First-principles data

1. AlN in P63mc, B on Al's site at the prismatic stacking fault on (11-20), with a shift of 1/2[1-101], charge 0: HSE06 on r²SCAN geometries (remark: not checked against measurements) E_seg at the site nearest the fault plane, negative for binding -0.087 eV, segregation energy at the lowest-energy site near the fault (negative = bound) -0.261 eV